Simulation summary

compound  space group  case  method  remark  enthalpy of formation [eV atom⁻¹]
Y3AsS  P2_1/m  -  DFT (LDA)  doubtful: it includes the strain energy of another functional's geometry  -1.52
ZrTi4Se10  P-3m1  -  DFT (LDA)  doubtful: it includes the strain energy of another functional's geometry  -1.16
NiV8  I4/mmm  -  hybrid DFT (HSE06)  doubtful: it includes the strain energy of another functional's geometry  -0.07
ZrNbNi2Si4  P4mm  -  DFT (r2SCAN)  -  -0.62
V2Ti3C3N2  I4/mmm  -  hybrid DFT (HSE06)  -  -1.17
Cu2CdGeSe3Te  Cm  -  DFT-PBEsol  -  -0.27
scandium disilicide  C2/m  -  DFT-PBEsol  -  -0.36
VCdF6  Fm-3m  ferromagnetically ordered  WC  -  -2.52
SnW3  Pm-3n  -  DFT-PBEsol  -  0.33
Cd3Sn2Se4Te  Imm2  -  DFT (r2SCAN)  -  -0.44
Be4Cd2Se3Te3  P3m1  -  rSCAN  doubtful: it includes the strain energy of another functional's geometry  -0.57
Ga3AlS4Cl4  Cm  -  DFT (r2SCAN)  doubtful: it includes the strain energy of another functional's geometry  -1.18